Task: estimate the RPBE on rescaled r²SCAN geometries result for cleavage along a (0001) plane doped with Ta at Ru sites in hexagonal ruthenium in P6$_{3}$/mmc, No. 194 (1 Ta per 3 primitive in-plane unit cells (planar density 5.26 × 10¹⁴ cm⁻²), electrically neutral cell, fracture plane between layers initially 2.13 Å apart) (remark: the same calculation in r2SCAN missed its lab check).
Answer: change in relaxed ideal work of fracture per Ta atom (energy at the new surface minus that in the bulk, negative if embrittling) -0.21 eV and relative shift of the relaxed separation work from the pure-crystal value -3.6 %